Calculated properties

We ran hybrid DFT (HSE06) on a (010)-oriented slab of CuInS2 (thickness t ≈ 8 Å (ordered-cell indices)) and found that its IP is 5.86 eV.

We ran DFT (r2SCAN) on the (100) facet of TiCrN [P4/nmm] (slab thickness = 5.9 Å) (remark: doubtful: it includes the strain energy of another functional's geometry) and found that its surface formation energy is 2.90 J m⁻².

We ran DFT (r2SCAN) on the (100) facet of PtNi6Zn2 [C2/m] (slab thickness = 7.6 Å) and found that its total magnetic moment per atom is 0.40 μB/atom.

We ran SOGGA on a neutral sulfur vacancy (site 3 of 6) in MgCd2S3 [Cm] (36-atom supercell, elemental reference states) and found that its defect formation energy is 2.78 eV.

When BaSrTi2O6 [R3m] is calculated with DFT (LDA) (remark: doubtful), the hole eff. mass (directional harmonic avg.) is 1.121 m0.

When Hf3Ti2C5 [Immm] is calculated with DFT-PBEsol, the electronic DOS in a window of about ±0.4 eV centered on the Fermi energy is 0.157 states/eV per atom.

We ran HISS on the (010) facet of RuNi5 [Pmmn] (slab thickness = 7.5 Å) (remark: doubtful: it includes the strain energy of another functional's geometry) and found that its surface formation energy is 1.72 J m⁻².

We ran hybrid DFT (HSE06) on the (110) facet of CuBiSF2 [Cmcm] (slab thickness = 3.7 Å) and found that its surface formation energy is 0.12 J m⁻².

We ran HSEsol on the (100) facet of La4Ag2O [I4/mmm] (slab thickness = 12.4 Å) and found that its electronic DOS in a window of about ±0.2 eV centered on the Fermi energy is 0.876 states/eV per atom.

When LaRh2ZnSi [P4/nmm] is calculated with DFT-PBEsol, the electronic DOS in a window of about ±0.4 eV centered on the Fermi energy is 0.438 states/eV per atom.

When a neutral oxygen vacancy (site 5 of 5) in Sr3CaFe4O12 [Amm2] (40-atom supercell) is calculated with PBEsol+DMFT, the largest lasting magnetic moment of any d shell in the paramagnetic regime is 3.967 Bohr magnetons and the largest equal-time local magnetic moment of any d shell is 4.094 Bohr magnetons.

We ran hybrid DFT (HSE06) on Zr4PtGa3 [Pmm2] and found that its electronic DOS in a window of about ±0.4 eV centered on the Fermi energy is 0.496 states/eV per atom.

We ran DFT-PBEsol on an antimony atom occupying a bismuth lattice site in CaCuBi [P63mc] (site fraction 1/8) and found that its electronic DOS in a window of about ±0.4 eV centered on the Fermi energy is 0.115 states/eV per atom.

When the (11-20) surface of Mg2NiSi [P63/mmc] (4.1 Å film) is calculated with MS-PBEl, the electronic DOS in a window of about ±0.2 eV centered on the Fermi energy is 0.491 states/eV per atom.

We ran DFT-PBEsol on the (100) facet of SrMoNiP2 [I-4m2] (slab thickness = 7.8 Å) and found that its electronic DOS in a window of about ±0.2 eV centered on the Fermi energy is 0.554 states/eV per atom.

We ran DFT (r2SCAN) on the (11-20) facet of AuCuGa2O4 [P-6m2] (slab thickness = 4.5 Å) and found that its IP is 4.88 eV.

When the (100) facet of ScMnGe [P4/nmm] (slab thickness = 9.5 Å) is calculated with vdW-DF2, the work function Φ is 3.65 eV.

We ran hybrid DFT (HSE06) on the (001) facet of Ba2Sr8Mg [C2/m] (slab thickness = 8.7 Å) and found that its electronic DOS in a window of about ±0.2 eV centered on the Fermi energy is 1.171 states/eV per atom.

We ran HSE03 on the (010) facet of LaRu2B2 [Fddd] (slab thickness = 4.5 Å) (remark: doubtful: it includes the strain energy of another functional's geometry) and found that its surface formation energy is 1.89 J m⁻².

When the (100) facet of K2S3 [Cmc21] (slab thickness = 3.6 Å) is calculated with hybrid DFT (HSE06), the CBM depth below vacuum is 2.62 eV.

We ran r2SCAN+rVV10 on Ca2Zn2S3O [Pmm2] and found that its conduction-band effective mass is 0.31 m0.

When Hg2Zn3Se3Te2 [Cm] is calculated with PET-OMAD-S (machine-learned potential), the bulk elastic modulus is 51 GPa.

When the (110) facet of Y5ScAl4 [P4/mmm] (slab thickness = 10.1 Å) is calculated with DFT (r2SCAN), the work function Φ is 3.35 eV.

We ran PET-MAD-S 1.6 (machine-learned potential) on the (010) facet of Ti2VSi3 [Amm2] (slab thickness = 7.5 Å) and found that its surface formation energy is 2.33 J m⁻².